francium sodium lithium phosphide (FrNa2Li3P2) (space group R-3m)
functional: BEEF-vdW
directionally averaged hole effective mass (harmonic mean): 0.875 m_e

Zr-Ni-Zn compound Zr4NiZn3 (space group P4/mmm), substitutional Hg impurity at the Zn site (HgZn) (site 2 of 2), 1 of 12 replaced
functional: HSE12s
remark: doubtful: the cells may differ in a second way, such as a distortion that only some of them made, so their differences needn't come from the stated change
mean density of states in a window of roughly ±0.4 eV centred on E_F: 0.612 states/eV per atom

Sc-Rh-Ga compound Sc2RhGa8 (space group Cmmm), neutral Ga monovacancy (VGa) (site 3 of 3), supercell of 33 atoms
functional: DFT-r2SCAN
mean outward displacement of first-shell atoms from the defect site: -0.041 Å
max. displacement of host atoms: 0.169 Å

TiMoMn4 (space group F-43m), neutral Ti vacancy, 24-atom cell
functional: DFT-HSE06
mean density of states in a window of roughly ±0.4 eV centred on E_F: 0.809 states/eV per atom